DFT results

We ran HSE06 hybrid DFT on In on Si's site in diamond cubic Si in Fd-3m (charge 0, spin 1/2, about Cs symmetry, nucleus: Si with 3 Si at 2.33 to 2.35 Å and 1 In at 2.53 Å, 4.13 Å from the atom with the most spin, mean of 2 alike) (remark: the cell is far too small for this state; the isotropic part lacks core polarization) and found that its smallest-magnitude principal value of the ²⁹Si hyperfine tensor is 3.74 MHz, its ²⁹Si hyperfine parameter A_2 (principal values ordered by magnitude) is 4.17 MHz and its ²⁹Si principal hyperfine coupling constant of largest magnitude is -7.40 MHz.

We ran rev-vdW-DF2 on the reaction cyclo[C(CCH3)CHCH(O)CHCH]* + O* → cyclo[C(CCH2)CHCH(O)CHCH]* + OH* on Ru(10-11) (remark: not checked against measurements) and found that its reaction energy for separately adsorbed reactants and products is 0.25 eV.

We ran ωB97X-D3(BJ) on the insertion reaction WBr5 + SiH2 → W(SiH2Br)Br4 in the gas phase (remark: the bond is only partly broken in the product) and found that its reaction entropy change ΔS at 298 K and a pressure of 1 bar is -167.3 J/(mol K) and its ΔZPVE from reactants to products is 17.7 kJ mol⁻¹.

We ran B2GP-PLYP-D3(BJ)//ωB97X-D3(BJ) on the electron-induced dipolar dissociation of gaseous SOI2 into O⁻ and SI2⁺ (remark: not checked against measurements) and found that its thermodynamic threshold energy at 0 K is 11.05 eV.

When the gas-phase reaction HfCpCl3 → HfCl3 + Cp is calculated with a collision-limit estimate on ωB97M-V//PBE0-D3(BJ) (remark: not checked against measurements), the upper-bound log10 k(p→∞) at 200 °C, with k in s⁻¹ is -27.3, the upper-bound log10 k(p→∞) at 300 °C, with k in s⁻¹ is -19.0 and the upper-bound log10 k(p→∞) at 400 °C, with k in s⁻¹ is -13.1.

When an O atom (bonded to 3 In; 3.70 Å from the defect) at interstitial H (charge +1; as a hydroxyl; nearest metals Ga at 2.4 Å, In at 2.4 Å, Ga at 2.6 Å, Ga at 2.6 Å and In at 2.8 Å) in indium gallium oxide (amorphous, 2 In per 1 Ga) is calculated with r2SCAN meta-GGA (remark: such values missed their lab check; a learned potential made the glass; includes a lasting rearrangement of the glass), the ¹⁷O NMR quadrupolar coupling parameter C_Q is 4.37 MHz and the EFG asymmetry parameter η is 0.41.

When the gas-phase dissociative ionization e⁻ + AlH(iBu) → AlH + iBu⁺ (rearranged) + 2 e⁻ is calculated with ωB97M-V//ωB97X-D3(BJ) (remark: not checked against measurements), the thermodynamic threshold energy at 0 K is 8.01 eV.

When the gas-phase dissociation InClBr⁺ → InCl + Br⁺ is calculated with ωB97M-V//ωB97X-D3(BJ) (remark: not checked against measurements), the E_diss at 0 K is 5.10 eV.

We ran r²SCAN+rVV10 on wurtzite Al0.75Sc0.25N with 8.33% Y on the cation sublattice ((0001) film, +3% epitaxial strain, one Al32Sc12Y4N48 SQS supercell) and found that its volume per cation is 23.99 Å3, its axial ratio is 1.432, its internal parameter u averaged over the cell is 0.4134 and its σ_∥ (mean in-plane stress, tensile positive) is 7.7 GPa.

When the isolated neutral Na–In diatomic system (lowest electronic state found, relative to the separated-atom limit) is calculated with scalar-relativistic MP2 (remark: not checked against measurements), the interatomic potential at 0.2 Å is 9783.2 eV, the interatomic potential at 0.25 Å is 6013.2 eV, the interatomic potential at 0.3 Å is 3962.6 eV, the interatomic potential at 0.35 Å is 2765.4 eV, the interatomic potential at 0.4 Å is 1984.5 eV and the interatomic potential at 0.45 Å is 1434.1 eV.

When an In atom (bonded to 6 O; 3.47 Å from the defect) at an O vacancy holding one H (charge +1; as H on metal; the missing O was bonded to 2 Ga and 1 Zn; nearest metals Ga at 1.7 Å, Zn at 1.9 Å, Ga at 2.1 Å, Ga at 2.9 Å and In at 3.5 Å) in amorphous 1:3:2 indium-gallium-zinc oxide is calculated with r2SCAN meta-GGA (remark: such values missed their lab check, which had only other elements; a learned potential made the glass), the ¹¹⁵In nuclear quadrupole coupling constant (C_Q) is 306 MHz and the EFG asymmetry parameter η is 0.74.

We ran HSE06 hybrid DFT on a regular Si-Si bond near the interface of SiO2 on Si(001) under 1.5% biaxial compression (1.6 Å into the Si from interface 1, at a site bonded to 1 O + 3 Si, Fermi level at the VBM of Si) (remark: one site in one model; not checked against measurements) and found that its formation energy relative to the as-built neutral site at charge 0 is 0.00 eV.